{"formula": "a-HfO2-coated a-SiO2", "case": "O atom (bonded to 3 Hf at 2.01 to 2.10 Å; 3.1 Å from the defect's centre; 2.7 Å into the amorphous HfO2 from the interface) at an O vacancy with added 2 H (charge -2; 1.1 Å into the amorphous HfO2 from the interface) in a stack", "xc": "PBEsol ΔSCF on HSE06 geometries", "remark": "atoms' shifts narrowly missed their lab check; one small model of the interface", "EB − ⟨EB⟩ for O 1s (average taken inside the amorphous HfO2 without the defect) [eV]": -0.57, "initial-state (IS) core-level shift ΔEIS of O 1s, with the mean binding energy inside the defect-free amorphous HfO2 taken as zero [eV]": -0.68, "final-state contribution to the O 1s core-level shift relative to the mean line inside defect-free amorphous HfO2 [eV]": 0.11}
{"formula": "Al2O3 on Ge(001)", "case": "O atom (bonded to 1 Al at 1.88 Å and 2 Ge at 1.91 to 1.92 Å; 4.2 Å from the defect's centre; 0.6 Å into the amorphous Al2O3 from the interface) at a Ge dangling bond (backed by three Ge) with N in place of the Ge (charge -1; spin moment 1 μB; 1.2 Å into the Ge from the interface) in a stack", "xc": "r²SCAN ΔSCF on HSE06 geometries", "remark": "atoms' shifts narrowly missed their lab check; one small model of the interface; the mean of any spin-split line", "EB − ⟨EB⟩ for O 1s (average taken inside the amorphous Al2O3 without the defect) [eV]": 0.31}
{"formula": "amorphous Ga-Zn oxide (Ga:Zn = 1:5)", "case": "O atom (neighbours Zn at 1.92 Å (which has 4 O), Zn at 1.94 Å (4 O), Zn at 1.98 Å (4 O); 2.41 Å from the defect) at interstitial H (charge -1; as H on metal; nearest metals Zn at 1.7 Å, Zn at 1.7 Å, Zn at 2.2 Å, Zn at 2.8 Å and Zn at 3.4 Å)", "xc": "r²SCAN ΔSCF", "remark": "not checked against measurements; a learned potential made the glass; usually not the lowest form at this charge; without the cell's charged background, about 0.2 eV higher per unit of positive charge", "oxygen 1s core-level binding energy minus its mean value in the film without defects [eV]": -1.02}
{"formula": "a-InGaZnO (In:Ga:Zn = 1:3:2)", "case": "hydroxyl's O at an O vacancy holding two H (charge +2)", "xc": "r²SCAN ΔSCF", "remark": "a learned potential made the glass; without the cell's charged background, about 0.2 eV higher per unit of positive charge; some sites include a lasting rearrangement of the glass", "O 1s XPS binding-energy shift from the element's mean in the defect-free film (8-site average) [eV]": 1.54, "O 1s core-level shift (CLS) from the mean O 1s BE of the defect-free film, minimum across 8 sites [eV]": 0.75, "O 1s core-level binding energy shift relative to the O average in the defect-free film (maximum over 8 sites) [eV]": 2.32}
{"formula": "a-HfO2-coated a-Al2O3", "case": "O atom (bonded to 1 H at 0.97 Å, 1 Al at 1.80 Å and 1 Hf at 2.15 Å; bonded to the added H; 0.5 Å into the amorphous HfO2 from the interface) at an O vacancy with added H (charge +3; 1.2 Å into the amorphous HfO2 from the interface) in a stack", "xc": "r²SCAN ΔSCF on HSE06 geometries", "remark": "atoms' shifts narrowly missed their lab check; one small model of the interface; includes a wider rearrangement of the stack; atoms move off their sites; the passivant doesn't stay bonded at the defect", "O 1s CLS vs. the same atom with the defect absent [eV]": 1.92}
{"formula": "m-ZrO2", "case": "Sc–H defect pair (Sc_Zr–H_i), charge 0, atom: O with 1 H at 0.99 Å, 1 Sc at 2.19 Å, 2 Zr at 2.19 to 2.27 Å and 1 O at 2.60 Å, 1.0 Å from the defect", "xc": "r²SCAN ΔSCF", "remark": "such values missed their lab check", "oxygen 1s core-electron binding energy minus its value at the same site in the defect-free lattice [eV]": 1.87, "O 1s BE shift referenced to the mean over O sites in the pristine host [eV]": 1.64, "initial-state component of the oxygen 1s XPS chemical shift, referenced to the same crystallographic site in the defect-free host [eV]": 1.12, "core-hole screening component of the oxygen 1s XPS chemical shift vs. the same crystallographic site in the defect-free crystal [eV]": 0.75}
{"formula": "hexagonal GeO2", "case": "Y substituting for Ge (Y_Ge), charge -1, atom: O with 1 Ge at 1.70 Å and 1 Y at 2.11 Å, 2.1 Å from the defect", "xc": "r²SCAN ΔSCF", "remark": "such values missed their lab check", "O 1s core-level shift relative to the perfect crystal [eV]": -2.21, "initial-state contribution to the O 1s core-level shift relative to the perfect crystal [eV]": -2.11, "final-state contribution to the O 1s core-level shift relative to the perfect crystal [eV]": -0.10}
{"formula": "am-HfO2 with a surface F concentration of 6.7 at./nm²", "case": "O atom (bonded to C, and to Hf of the surface; accepting an H bond from O) of intact adsorbed hexafluoroacetylacetone (enol), surface concentration Γ = 0.84 nm⁻²", "xc": "PBEsol ΔSCF on r²SCAN+rVV10 geometries", "remark": "not checked against measurements; one small patch, and a learned potential made the glass; the surface is metastable, as it has a lower form; a bond of the surface opens", "ΔEB(O 1s) vs. O bonded to C in gas-phase Hhfac [eV]": -1.68}
{"formula": "a-InGaZnO (In:Ga:Zn = 3:1:2)", "case": "O atom (neighbours Zn at 1.95 Å (which has 4 O), In at 2.01 Å (6 O), In at 2.06 Å (6 O); 2.41 Å from the defect) at an O vacancy with one H 3.6 Å away (charge -1; as H on metal; the missing O was bonded to 3 In and 1 Ga; the metals nearest to the vacant site are Zn at 1.5 Å, Ga at 1.6 Å, In at 2.5 Å, Zn at 2.8 Å and Zn at 3.5 Å)", "xc": "LAK ΔSCF on r²SCAN geometries", "remark": "not checked against measurements; a learned potential made the glass; it may ionize in a larger cell; metals trap two of the electrons, and in HSE06 such forms are almost never as stable as charge +1; without the cell's charged background, about 0.2 eV higher per unit of positive charge", "oxygen 1s core-level binding energy minus its mean value in the film without defects [eV]": -1.01}
{"formula": "a-InGaZnO (In:Ga:Zn = 2:1:2)", "case": "O atom (neighbours Ga at 1.82 Å (which has 4 O), Zn at 2.00 Å (4 O), In at 2.16 Å (5 O), In at 2.40 Å (6 O)), pristine, quenched model 7", "xc": "LAK ΔSCF on r²SCAN geometries", "remark": "not checked against measurements; a learned potential made the glass", "oxygen 1s core-level binding energy minus its mean value in the film without defects [eV]": 0.38}
{"formula": "amorphous In-Zn oxide (In:Zn = 1:3)", "case": "O atom (of a hydroxyl; neighbours In at 2.10 Å (which has 6 O), In at 2.20 Å (5 O), In at 2.32 Å (6 O); H at 0.973 Å; 0.97 Å from the defect) at interstitial H (charge +1; as a hydroxyl; nearest metals Zn at 2.3 Å, In at 2.5 Å, In at 2.5 Å, In at 2.7 Å and In at 2.8 Å)", "xc": "HSE06 ΔSCF on r²SCAN geometries", "remark": "a learned potential made the glass; without the cell's charged background, about 0.2 eV higher per unit of positive charge", "oxygen 1s core-level binding energy minus its mean value in the film without defects [eV]": 1.88}
{"formula": "HfZrO4", "sg": "Pc", "case": "Si on Hf's site next to Ta on Hf's site, polar orthorhombic phase, Hf and Zr in alternate (001) planes, charge +1, atom: O with 1 Si at 1.70 Å, 2 Zr at 2.20 to 2.39 Å and 1 Hf at 2.79 Å, 1.7 Å from the defect", "xc": "PBEsol ΔSCF on r²SCAN geometries", "remark": "such values missed their lab check", "oxygen 1s core-electron binding energy minus its value at the same site in the defect-free lattice [eV]": 0.44, "O 1s BE shift referenced to the mean over O sites in the pristine host [eV]": 0.67}
{"formula": "amorphous In-Ga-Zn oxide (In:Ga:Zn = 1:1:2)", "case": "O atom (neighbours Ga at 1.86 Å (which has 4 O), In at 2.07 Å (6 O), In at 2.09 Å (5 O)), defect-free, quenched sample 8", "xc": "r²SCAN ΔSCF", "remark": "not checked against measurements; a learned potential made the glass", "oxygen 1s core-level binding energy minus its mean value in the film without defects [eV]": 0.20}
{"formula": "amorphous gallium zinc oxide with an atomic Ga:Zn ratio of 5:1", "case": "O atom (neighbours Ga at 1.86 Å (which has 3 O), Ga at 1.87 Å (4 O), Ga at 2.18 Å (4 O); 2.77 Å from the defect) at an O vacancy with one H 2.4 Å away (charge -1; as H on metal; the missing O was bonded to 2 Ga and 1 Zn; the metals nearest to the vacant site are Ga at 1.5 Å, Zn at 1.7 Å, Ga at 2.1 Å, Ga at 2.6 Å and Ga at 2.9 Å)", "xc": "LAK ΔSCF on r²SCAN geometries", "remark": "not checked against measurements; a learned potential made the glass; metals trap two of the electrons; without the cell's charged background, about 0.2 eV higher per unit of positive charge", "oxygen 1s core-level binding energy minus its mean value in the film without defects [eV]": -0.52}
{"formula": "a-HfO2-coated a-InGaZnO4", "case": "O atom (bonded to 3 Hf at 2.09 to 2.11 Å; 2.2 Å into the amorphous HfO2 from the interface) in a stack", "xc": "PBEsol ΔSCF on HSE06 geometries", "remark": "atoms' shifts narrowly missed their lab check; one small model of the interface", "ΔEB(O 1s) referenced to the average line position inside the a-HfO2 layer [eV]": -0.15, "initial-state shift ΔEB of the O 1s level relative to its mean in the interior of the amorphous HfO2 [eV]": -0.08, "final-state (relaxation) component of the O 1s chemical shift referenced to the mean peak position inside the amorphous HfO2 [eV]": -0.07}
{"formula": "a-InGaZnO (In:Ga:Zn = 5:1:3)", "case": "O atom (neighbours Zn at 2.01 Å (which has 5 O), In at 2.10 Å (6 O), In at 2.10 Å (5 O), In at 2.27 Å (6 O)), pristine, quenched model 6", "xc": "LAK ΔSCF on r²SCAN geometries", "remark": "not checked against measurements; a learned potential made the glass", "oxygen 1s core-level binding energy minus its mean value in the film without defects [eV]": -0.42}
{"formula": "a-La2O3-coated a-HfO2", "case": "O atom (bonded to 4 La at 2.25 to 3.14 Å; 6.3 Å from the defect's centre; 4.9 Å into the amorphous La2O3 from the other interface) at an O vacancy (charge +1; spin moment 1 μB; 3.5 Å into the amorphous La2O3 from the interface) in a stack", "xc": "r²SCAN ΔSCF on HSE06 geometries", "remark": "atoms' shifts narrowly missed their lab check; one small model of the interface; the mean of any spin-split line", "EB − ⟨EB⟩ for O 1s (average taken inside the amorphous La2O3 without the defect) [eV]": -0.11}
{"formula": "amorphous HfO2 on amorphous In3GaZn2O8", "case": "O atom (bonded to 1 H at 0.98 Å, 1 Ga at 2.11 Å, 1 In at 2.24 Å and 1 Hf at 2.33 Å; bonded to the added H; 1.9 Å into the amorphous In3GaZn2O8 from the interface) at N on O's site with added H (charge +5; spin moment 1 μB; 1.8 Å into the amorphous In3GaZn2O8 from the interface) in a stack", "xc": "PBEsol ΔSCF on HSE06 geometries", "remark": "atoms' shifts narrowly missed their lab check; one small model of the interface; the mean of any spin-split line; includes a wider rearrangement of the stack; atoms move off their sites", "EB − ⟨EB⟩ for O 1s (average taken inside the amorphous In3GaZn2O8 without the defect) [eV]": 2.03}
{"formula": "a-Al2O3-coated a-InGaZnO4", "case": "O atom (bonded to 3 Ga at 1.88 to 1.98 Å; 2.3 Å from the defect's centre; 4.1 Å into the amorphous InGaZnO4 from the interface) at N on O's site with added H (charge +5; spin moment 1 μB; 3.7 Å into the amorphous InGaZnO4 from the interface) in a stack", "xc": "HSE06 ΔSCF", "remark": "atoms' shifts narrowly missed their lab check; one small model of the interface; the mean of any spin-split line; includes a wider rearrangement of the stack; an unsure alignment; atoms move off their sites", "EB − ⟨EB⟩ for O 1s (average taken inside the amorphous InGaZnO4 without the defect) [eV]": 1.75}
{"formula": "Cl-terminated Si(100)-(2×1) (one Cl per dimer atom)", "case": "O atom (in C4H12O4Ti; bonded to C and Ti; O-C 1.40 Å, O-Ti 1.81 Å; one of 2 alike) of reacted Ti(OMe)4 (turned into C4H12ClO4Ti (with Cl from the slab, on Si)), surface concentration Γ = 0.85 nm⁻²", "xc": "r²SCAN ΔSCF on r²SCAN+rVV10 geometries", "remark": "not checked against measurements; other products may be lower", "core-level O 1s binding-energy shift (relative to O bonded to C and Ti in gaseous Ti(OMe)4) [eV]": -0.40, "initial-state part of the O 1s shift (relative to O bonded to C and Ti in gaseous Ti(OMe)4) [eV]": 1.03, "final-state (screening) part of the O 1s shift (relative to O bonded to C and Ti in gaseous Ti(OMe)4) [eV]": -1.43}
{"formula": "amorphous gallium zinc oxide with an atomic Ga:Zn ratio of 2:1", "case": "O atom (neighbours Ga at 1.86 Å (which has 5 O), Ga at 1.87 Å (4 O), Zn at 1.94 Å (3 O); 2.48 Å from the defect) at an O vacancy with one H 2.8 Å away (charge -1; as H on metal; the missing O was bonded to 2 Ga and 1 Zn; the metals nearest to the vacant site are Ga at 1.5 Å, Ga at 1.5 Å, Zn at 2.6 Å, Ga at 3.5 Å and Zn at 3.5 Å)", "xc": "LAK ΔSCF on r²SCAN geometries", "remark": "not checked against measurements; a learned potential made the glass; metals trap two of the electrons; without the cell's charged background, about 0.2 eV higher per unit of positive charge", "oxygen 1s core-level binding energy minus its mean value in the film without defects [eV]": -0.77}
{"formula": "amorphous Si2N2O slab with 1.7 NH2/nm², 3.4 OH/nm² and 3.4 NH/nm² on its surface", "case": "O atom (bonded to Si of the surface) of reacted O2 (split into O (on N) and O (on Si)), surface concentration Γ = 0.85 nm⁻²", "xc": "PBEsol ΔSCF on r²SCAN+rVV10 geometries", "remark": "not checked against measurements; one small patch, and a learned potential made the glass; the surface is metastable, as it has a lower form; other products may be lower; less sure, as electrons probably drifted into a level that the hole pulls down", "O 1s chemical shift referenced to the oxygen atom bonded to 2 H in the free H2O molecule [eV]": -5.29}
{"formula": "fluorinated wurtzite ZnO(10-10), with 11.9 F per nm²", "case": "O atom (bonded to H and C, and to Zn of the surface; donating an H bond to O) of intact adsorbed EtOH, coverage 0.75 per nm²", "xc": "r²SCAN ΔSCF on r²SCAN+rVV10 geometries", "remark": "not checked against measurements; the surface is metastable, as it has a lower form", "ΔBE of O 1s vs. O bonded to H and C in gas-phase C2H5OH [eV]": 0.01, "initial-state part of the O 1s shift (relative to O bonded to H and C in gaseous EtOH) [eV]": 2.04, "final-state (screening) part of the O 1s shift (relative to O bonded to H and C in gaseous EtOH) [eV]": -2.03}
{"formula": "Ti3AlC(001)/a-HfO2/Ti3AlC(001) stack", "case": "added O atom (bonded to 1 Al at 1.85 Å, 1 Hf at 2.02 Å and 2 Ti at 2.22 to 2.36 Å; 1.2 Å outside the electrode's outer plane) at interstitial O (1.2 Å outside the electrode's outer plane) in a stack", "xc": "LAK ΔSCF on r²SCAN geometries", "remark": "atoms' shifts narrowly missed their lab check; one small model of the interface; includes a wider rearrangement of the stack; the stack's own moments are left out; the shift's zero is unsure by a few tenths of an eV", "O 1s core-level shift relative to the mean binding energy 3 to 5.5 Å from the metal in defect-free amorphous HfO2 [eV]": -0.49}